## K2[B(OH)3](C4H2O4) (P212121), (101) surface plane
DFT-r2SCAN results
E_surf: 0.24 J m⁻²

## La3Mg6Sb7O28 (P-1), (001) surface
DFT-r2SCAN results
remark: may be polar
E_surf: 1.53 J m⁻²

## GaSe (gallium selenide) (P42/ncm), (211) surface plane
r²SCAN+rVV10 results
E_surf: 0.51 J m⁻²

## CoBe2Si (Fm-3m), (211) surface plane, non-spin-polarized
DFT-r2SCAN results
E_surf: 0.73 J m⁻²

## BiGaO3 (R3c), (0001) surface
DFT-r2SCAN results
E_surf: 1.04 J m⁻²

## PtGe (P213), (410) surface
DFT-r2SCAN results
remark: perhaps lowered by a distortion
E_surf: 0.63 J m⁻²

## Zr3O (P6222), (10-12) surface plane
DFT-PBEsol results
E_surf: 1.91 J m⁻²

## AlTiMo3N6 (P6322), (11-20) surface
DFT-PBEsol results
E_surf: 2.30 J m⁻²

## NaHgBi (Pnma), (011) surface plane
r²SCAN+rVV10 results
remark: perhaps lowered by a distortion
E_surf: 0.36 J m⁻²

## Y2Fe3Ru (R-3m), (0001) surface
DFT-PBEsol results
E_surf: 2.05 J m⁻²

## TiMo4Mn3 (R-3m), (01-12) surface plane
DFT-r2SCAN results
E_surf: 2.53 J m⁻²

## Rh2GaAs (Pmn21), (001) surface plane
DFT-r2SCAN results
E_surf: 1.49 J m⁻²

## pyrochlore cadmium pyrotantalate, (111) surface plane
DFT-r2SCAN results
remark: may be polar
E_surf: 2.01 J m⁻²

## K2CoP (Amm2), (010) surface plane
DFT-PBEsol results
E_surf: 0.23 J m⁻²

## Mg3V7Si5O20 (C2/m), (100) surface plane
r²SCAN+U results
remark: may be polar
E_surf: 2.07 J m⁻²

## Rb3TlAt4 (R-3m), (11-23) surface plane
r²SCAN+rVV10 results
E_surf: 0.23 J m⁻²

## Y4SbO4I (C2/m), (001) surface
DFT-r2SCAN results
E_surf: 0.67 J m⁻²

## K2GeH6 (Fm-3m), (331) surface plane
DFT-r2SCAN results
E_surf: 0.15 J m⁻²

## NiPd2Zn (I4/mmm), (101) surface plane
DFT-r2SCAN results
E_surf: 1.73 J m⁻²

## Ca2NiN2 (I4/mmm), (110) surface plane
DFT-r2SCAN results
E_surf: 0.75 J m⁻²

## KCoO2 (P1), (011) surface plane
DFT-r2SCAN results
E_surf: 0.36 J m⁻²

## VPd6Ga (P4/mmm), (112) surface
DFT-r2SCAN results
E_surf: 1.56 J m⁻²

## InSn3Sb (Imma), (100) surface plane
r²SCAN+rVV10 results
E_surf: 0.60 J m⁻²

## MnNbN (P4/nmm), (001) surface plane
DFT-PBEsol results
E_surf: 1.20 J m⁻²